Within B3LYP-D4/C-PCM with 12 explicit outer waters, [NbF7]²⁻ in aqueous solution (capped trigonal prismatic, singlet) is found to have a mean Nb–F bond distance of 1.972 Å, a n_HB donated to outer-shell waters of 0.00 and a hydrogen-bond number N_HB (donor: outer waters, acceptor: solute) of 7.